Computed values

We ran HSE06 ΔSCF on a Si atom (bonded to 3 O at 1.59 to 1.89 Å and 1 Si at 2.35 Å; 3.3 Å from the defect's centre; 0.6 Å into the amorphous SiO2 from the interface) at a Si dangling bond (backed by three O) (charge +1; 1.0 Å into the amorphous SiO2 from the interface) in a stack of SiO2 on Si(111) (model 2) (remark: atoms' shifts narrowly missed their lab check; one small model of the interface; the frozen core made Si's shifts 12% too large in test molecules; includes this model's interface dipole) and found that its Si 2p XPS chemical shift from the mean binding energy inside the defect-free silicon is 3.80 eV.

We ran PBEsol ΔSCF on HSE06 geometries on a Si atom (bonded to 1 O at 1.62 Å and 3 N at 1.75 to 1.77 Å; 3.6 Å from the defect's centre; 1.6 Å into the amorphous Si3N4 from the interface) at an N vacancy with added Cl (charge 0; 1.9 Å into the amorphous SiO2 from the interface) in a stack of SiO2-covered Si3N4 (remark: atoms' shifts narrowly missed their lab check; one small model of the interface; atoms move off their sites; the frozen core made Si's shifts 12% too large in test molecules) and found that its Si 2p binding energy shift relative to the average inside the defect-free amorphous Si3N4 is 0.80 eV, its silicon 2p chemical shift excluding final-state screening, referred to the average photoemission line inside the amorphous Si3N4 film without the defect is 0.67 eV and its Si 2p final-state shift, referenced to the mean peak position in the interior of the pristine amorphous Si3N4 is 0.13 eV.